Simulation summary

Calculations on the single Shockley stacking fault (3,1) on (0001) in SiC (P63mc, No. 186) (4H polytype, Zhdanov symbol read towards the Si-terminated face, in-plane biaxial strain of −2% (compressive), fault-fault separation of 51 Å) with HSE06 on r2SCAN geometries (remark: not checked against measurements) yield a calculated band gap without the fault of 2.986 eV.

With DFT (r2SCAN), we obtain for the coherent twin boundary on (111) in InAs (F-43m, No. 216) (rotational twin, 2% biaxial compressive strain in-plane, periodic images 36 Å apart) (remark: not checked against measurements) a calculated band gap without the fault of 0.147 eV.

Calculations on the coherent twin boundary on (111) in BP (F-43m, No. 216) (rotational twin, periodic array with a spacing of 34 Å) with HSE06 on r2SCAN geometries (remark: not checked against measurements) yield a calculated band gap without the fault of 1.959 eV.

With HSE06 on r2SCAN geometries, we obtain for the twin lamella three spacings thick on (111) in BN (F-43m, No. 216) (both faces combined, in a supercell with a 50 Å repeat) (remark: not checked against measurements) a calculated band gap without the fault of 5.789 eV.

With TASK on r2SCAN geometries, we obtain for the intrinsic stacking fault on (111) in ZnS (F-43m) (repeated every 44 Å) (remark: not checked against measurements) a calculated band gap without the fault of 3.892 eV.

Calculations on the twin lamella three spacings thick on (111) in BeTe (F-43m) (both faces together, repeated every 59 Å) with HSE06 on r2SCAN geometries (remark: not checked against measurements) yield a calculated band gap without the fault of 2.690 eV.

With HSE06 on r2SCAN geometries, we obtain for the coherent twin boundary on (111) in C (Fd-3m) (repeated every 35 Å) (remark: not checked against measurements) a calculated band gap without the fault of 5.296 eV.

With HSE06 on r2SCAN geometries, we obtain for the inversion domain boundary of the type IDB* on (10-10) in GaN (P63mc) (under 3% compressive strain along the plane's normal, counting the work against that constant stress, repeated every 30 Å) (remark: not checked against measurements) a calculated band gap without the fault of 3.286 eV.